With r2SCAN+rVV10 with HSE06 band edges, we obtain for the Bi$_{2}$S$_{3}$(100)/TiO$_{2}$(112) (I4$_{1}$/amd) interface a VBO (film − the substrate) of 2.06 eV and a CBO (film − the substrate) of 0.0947 eV. With r2SCAN+rVV10 with HSE06 band edges, we obtain for the InSbS$_{3}$(001)/In$_{6}$S$_{7}$(001) interface a VBO (film − the substrate) of -1.77 eV and a CBO (film − the substrate) of -0.319 eV. With r2SCAN+rVV10 with HSE06 band edges, we obtain for the SrZnO$_{2}$(101)/InGaO$_{3}$(10-12) interface, lattice match 3 a VBO (film − the substrate) of 1.34 eV and a CBO (film − the substrate) of 1.90 eV. Calculations on P63mc AlN(11-20) on P2/c InTaO4(010) with r2SCAN+rVV10 with HSE06 band edges yield a VBO (film − the substrate) of 0.921 eV and a CBO (film − the substrate) of 1.21 eV. With r2SCAN+rVV10 with HSE06 band edges, we obtain for the Li$_{2}$S(110)/ZnAl$_{2}$S$_{4}$(110) interface, lattice match 2 a VBO (film − the substrate) of 0.624 eV and a CBO (film − the substrate) of 1.54 eV. With r2SCAN+rVV10 with HSE06 band edges, we obtain for the As$_{2}$Te$_{3}$(001)/Na$_{2}$S(110) interface a VBO (film − the substrate) of 1.41 eV and a CBO (film − the substrate) of -1.51 eV. Calculations on Fm-3m Na2Te(110) on Fd-3m Ge(110) with r2SCAN+rVV10 with HSE06 band edges yield a VBO (film − the substrate) of -1.94 eV and a CBO (film − the substrate) of 0.106 eV. Calculations on the SnTe(110)/TiO$_{2}$(110) (P4$_{2}$/mnm) interface, lattice match 2 with r2SCAN+rVV10 with HSE06 band edges yield a VBO (film − the substrate) of 3.34 eV and a CBO (film − the substrate) of 0.222 eV. Calculations on the BaS$_{3}$(100)/GaAs(111)B interface with r2SCAN+rVV10 with HSE06 band edges yield a VBO (film − the substrate) of -1.28 eV and a CBO (film − the substrate) of -0.129 eV. Calculations on the LaCuOSe(102)/WS$_{2}$(0001) interface with r2SCAN+rVV10 with HSE06 band edges yield a VBO (film − the substrate) of 0.671 eV and a CBO (film − the substrate) of 1.79 eV. With r2SCAN+rVV10 with HSE06 band edges, we obtain for the hexagonal BN(0001)/hexagonal MoTe$_{2}$(0001) interface a VBO (film − the substrate) of -2.27 eV and a CBO (film − the substrate) of 2.04 eV. With r2SCAN+rVV10 with HSE06 band edges, we obtain for the CuInS$_{2}$(101)/trigonal La$_{2}$O$_{3}$(0001) interface a VBO (film − the substrate) of 1.78 eV and a CBO (film − the substrate) of -2.30 eV. With r2SCAN+rVV10 with HSE06 band edges, we obtain for the Bi$_{2}$SiO$_{5}$(100)/Ta$_{3}$N$_{5}$(110) interface a VBO (film − the substrate) of -1.50 eV and a CBO (film − the substrate) of 0.00213 eV. With r2SCAN+rVV10 with HSE06 band edges, we obtain for the Sr$_{3}$P$_{4}$(100)/Ba$_{2}$BiSbO$_{6}$(11-20) interface a VBO (film − the substrate) of 1.03 eV and a CBO (film − the substrate) of -0.167 eV. With r2SCAN+rVV10 with HSE06 band edges, we obtain for the MgSiN$_{2}$(100)/CuAlS$_{2}$(101) interface a VBO (film − the substrate) of -1.05 eV and a CBO (film − the substrate) of 1.41 eV. With r2SCAN+rVV10 with HSE06 band edges, we obtain for the ZnTe(111)A/Sb$_{2}$Te$_{3}$(0001) interface, lattice match 2 a VBO (film − the substrate) of 0.270 eV and a CBO (film − the substrate) of 2.09 eV.